Task: estimate the RPBE//rev-vdW-DF2 result for the reaction Cu(P(CH3)3)(Cp)* → Cu(cyclo[CCHCHCHCH])(P(CH3)3)* + H* on Al/Cu-terminated θ-CuAl2(101).
Answer: energy of the transition state relative to the gas-phase reactant 0.86 eV

Q: What does RPBE//rev-vdW-DF2 give for the reaction Ru(Me-amd)2(CO)2* → Ru(CH3NC(CH3)NCH2)(Me-amd)(CO)2* + H* on Ru(10-15) precovered with 11.8 H per nm² (1.69 nm² cell, Me-amd: N,N'-dimethylacetamidinate) (remark: any barrier to entering the layer is left out)?
A: The energy of the transition state relative to the gas-phase reactant is 1.02 eV.

Task: estimate the r2SCAN+rVV10//rev-vdW-DF2 result for the reaction Ni(CH2CHCH2)(Cp)* → Ni(CH2CHCH)(Cp)* + H* on Ni/Si-terminated NiSi(111) precovered with 3.5 CH3 per nm² (slab area 1.16 × 10⁻¹⁴ cm² per cell) (remark: the same calculation in rev-vdW-DF2 missed its lab check on clean surfaces' barriers; the layer rearranges into a higher form than its reference, and a lower one may exist; DFT didn't follow the whole path).
Answer: energy of the transition state relative to the gas-phase reactant -0.30 eV

Task: estimate the RPBE//rev-vdW-DF2 result for the reaction Rh(acac)(cod)* → Rh(cyclo[CH2CH2CHCHCH2CHCHCH])(acac)* + H* on Rh(211) precovered with 11.2 H per nm² (1.78 nm² cell, acac: acetylacetonate, cod: 1,5-cyclooctadiene) (remark: any barrier to entering the layer is left out).
Answer: energy of the transition state relative to the gas-phase reactant 2.05 eV

Task: estimate the r2SCAN+rVV10//rev-vdW-DF2 result for the reaction Ti(N(CH3)2)3(Cp)* → Ti(cyclo[CCHCHCHCH])(N(CH3)2)3* + H* on Si-terminated C54-TiSi2(111) precovered with 8.8 Cl per nm² (slab area 1.82 × 10⁻¹⁴ cm² per cell) (remark: the same calculation in rev-vdW-DF2 missed its lab check on clean surfaces' barriers; the surface itself rearranges; counts from the reactant's rearranged layer; the top may be too high, as its layer is in a higher form than the reactant's; may include a further rebuilding of the surface).
Answer: energy of the transition state relative to the gas-phase reactant 2.14 eV

Task: estimate the r2SCAN+rVV10//rev-vdW-DF2 result for the reaction Co(iPr-dad)2* → Co(CH3CH(CH3)NCHCNCH(CH3)CH3)(iPr-dad)* + H* on Co/Si-terminated CoSi(100) precovered with 10.2 H per nm² (1.56 nm² cell, iPr-dad: 1,4-diisopropyl-1,4-diazabutadiene) (remark: the same calculation in rev-vdW-DF2 missed its lab check on clean surfaces' barriers; any barrier to entering the layer is left out; the slab's lower magnetic state isn't used).
Answer: energy of the transition state relative to the gas-phase reactant 0.69 eV

Task: estimate the RPBE//rev-vdW-DF2 result for the reaction NH3* → NH2* + H* on Ir(111) precovered with 1.9 hfac per nm² (1.61 nm² cell, hfac: hexafluoroacetylacetonate) (remark: any barrier to entering the layer is left out).
Answer: energy of the transition state relative to the gas-phase reactant 0.87 eV

Task: estimate the rev-vdW-DF2 result for the reaction CH3CH2OH* → CH3CH2O* + H* on Mo(110) precovered with 1.1 PhMe per nm² (1.75 nm² cell) (remark: this method missed its lab check on clean surfaces' barriers; any barrier to entering the layer is left out).
Answer: energy of the transition state relative to the gas-phase reactant -0.63 eV

Q: What does rev-vdW-DF2 give for the reaction Ru(acac)2(CO)2* → Ru(acac)2(CO)* + CO* on Al-terminated RuAl(100) precovered with 11.2 H per nm² (1.61 nm² cell, acac: acetylacetonate) (remark: this method missed its lab check on clean surfaces' barriers; any barrier to entering the layer is left out)?
A: The energy of the transition state relative to the gas-phase reactant is -4.14 eV.

Q: What does RPBE//rev-vdW-DF2 give for the reaction CoCp(CO)2* → Co(CO)2* + (Cp)* on Si-terminated CoSi2(111) precovered with 2.0 (Cp) per nm² (slab area 1.49 × 10⁻¹⁴ cm² per cell) (remark: the layer rearranges into a higher form than its reference, and a lower one may exist; the search may have missed a lower arrangement of the layer; any barrier to entering the layer is left out; DFT didn't follow the whole path)?
A: The energy of the transition state relative to the gas-phase reactant is 1.62 eV.

Q: What does rev-vdW-DF2 give for the reaction WOF4* → WF4* + O* on Si-terminated tetragonal WSi2(112) precovered with 6.4 Cl per nm² (1.24 nm² cell) (remark: this method missed its lab check on clean surfaces' barriers; the layer has a lower arrangement that the search missed; the saddle has no imaginary mode on a rigid slab; the surface itself rearranges; may include a further rebuilding of the surface)?
A: The energy of the transition state relative to the gas-phase reactant is 1.33 eV.

Task: estimate the rev-vdW-DF2 result for the reaction TiCpCl3* → TiCl3* + (Cp)* on Al-terminated Al3Ti(110) precovered with 2.9 CH3CH(CH2)CH3 per nm² (slab area 1.4 × 10⁻¹⁴ cm² per cell) (remark: this method missed its lab check on clean surfaces' barriers; the barrier may be too high, as the path starts above the reactants' lowest state; the layer rearranges into a higher form than its reference, and a lower one may exist; the search may have missed a lower arrangement of the layer).
Answer: energy of the transition state relative to the gas-phase reactant 0.85 eV

Task: estimate the optB88-vdW//rev-vdW-DF2 result for Si3H8* dissociation to SiH3SiHSiH3* + H* over Si-terminated HfSi(210) (lattice constants b < c < a) (remark: the same calculation in rev-vdW-DF2 missed its lab check; the barrier may be too low, as DFT didn't follow the whole path).
Answer: energy of the transition state relative to the gas-phase reactant -1.63 eV

Task: estimate the optB88-vdW//rev-vdW-DF2 result for the reaction IrCl(CO)3* → Ir(CO)3* + Cl* on Si-terminated IrSi(011) (axes b < a < c) precovered with 7.6 Cl per nm² (slab area 1.57 × 10⁻¹⁴ cm² per cell) (remark: the same calculation in rev-vdW-DF2 missed its lab check on clean surfaces' barriers; the barrier may be far too high, as the path may not begin at the reactant's lowest pose; the layer rearranges into a higher form than its reference, and a lower one may exist).
Answer: energy of the transition state relative to the gas-phase reactant 0.31 eV

Task: estimate the r2SCAN+rVV10//rev-vdW-DF2 result for the reaction H2O* → OH* + H* on Ru/Si-terminated CsCl-type RuSi(110) precovered with 13.4 O per nm² (slab area 0.97 × 10⁻¹⁴ cm² per cell) (remark: the same calculation in rev-vdW-DF2 missed its lab check on clean surfaces' barriers; the layer has a lower arrangement that the search missed; the surface itself rearranges; the layer rearranges into a higher form than its reference, and a lower one may exist; may include a further rebuilding of the surface; any barrier to entering the layer is left out).
Answer: energy of the transition state relative to the gas-phase reactant 0.01 eV

Q: What does r2SCAN+rVV10//rev-vdW-DF2 give for dissociation of adsorbed SiH3N(CH3)2 into adsorbed N(CH3)2 and SiH3 on the Si-terminated (112) surface of tetragonal MoSi2 carrying 8.1 Cl atoms per nm² (slab area 1.24 × 10⁻¹⁴ cm² per cell) (remark: the same calculation in rev-vdW-DF2 missed its lab check on clean surfaces' barriers; the layer has a lower arrangement that the search missed; the surface itself rearranges; the layer rearranges into a higher form than its reference, and a lower one may exist; may include a further rebuilding of the surface)?
A: The energy of the transition state relative to the gas-phase reactant is 2.92 eV.